Simulation summary

Au2Cu3InSn6 (R-3) by hybrid DFT (HSE06) -> density of states within about 0.4 eV of the Fermi energy 0.329 states/eV per atom
Sn5TeSe5 (P-1) by optB88-vdW -> density of states within about 0.4 eV of the Fermi energy 0.443 states/eV per atom
Si2C (I41/amd), N substituting for C, 1 in 10 by DFT-PBEsol -> density of states within about 0.4 eV of the Fermi energy 0.277 states/eV per atom
PtPd3Te2Se6 (P1) by rev-vdW-DF2 -> density of states within about 0.4 eV of the Fermi energy 0.426 states/eV per atom, ΔE_mix vs. C2/m PtPd3Te8 and C2/m PtPd3Se8 4.410 meV/atom
ordered In0.5Al2.5N2P (Cm), neutral aluminum vacancy (V_{Al}) (site 1 of 5), 36-atom cell by hybrid DFT (HSE06) -> density of states within about 0.4 eV of the Fermi energy 0.037 states/eV per atom
Fe2PtPdSi2 (P4mm), osmium-on-iron substitution (Os_{Fe}), 1 in 8 by vdW-DF2 -> density of states within about 0.4 eV of the Fermi energy 0.592 states/eV per atom, spin polarisation near the Fermi level -60.04 %, cell spin magnetic moment 14.44 μB, maximum local spin moment 2.115 μB
ZrTi2Nb3Ni9 (P1) by DFT-PBEsol -> density of states within about 0.4 eV of the Fermi energy 0.925 states/eV per atom, ΔE_mix vs. Cm Ti2Nb4Ni9 and Cm Zr4Ti2Ni9 3.767 meV/atom
Au5AgSi (P4/mmm) by DFT-PBEsol -> density of states within about 0.4 eV of the Fermi energy 0.300 states/eV per atom